Computed values

At the PBEsol on r2SCAN+rVV10 geometries level, a freestanding anatase (I41/amd) TiO2 (101) slab with 4 cation layers (peroxo groups on both faces, from 2 extra O on each per 39 Å², 2×1 cell) (remark: not checked against measurements; these methods wrongly put other TiO2 phases below rutile) shows a 0 K formation energy E_f relative to bulk rutile (P42/mnm) and O2(g) of 237.0 meV per cation and a parent-crystal energy referenced to the bulk P42/mnm rutile phase of -63.4 meV per cation.